Formula & System & Method & Remark & ¹¹⁵In nuclear quadrupole coupling constant (C_Q) [MHz] \\
\hline
amorphous InGaZnO$_4$ with a low mass density of 4.75 g cm⁻³ & In atom (bonded to 4 O at 2.02 to 2.10 Å), melt-quench model no. 4, without defects & HSE06 on r2SCAN geometries & such values missed their lab check, which had only other elements; a learned potential made the glass & 361 \\